Calculated properties

tetragonal Sr2InO3F in P4/nmm, tetragonal (on the lattice of Ba2InO3F) was studied in PBEsol (remark: without LO-TO splitting), where its top optical phonon equals 567 cm-1.

Within PBEsol, beta-MoGe2 in I4/mmm (+1.6% uniaxial strain along [001]) (remark: without LO-TO splitting) is found to have a top optical phonon of 257 cm-1.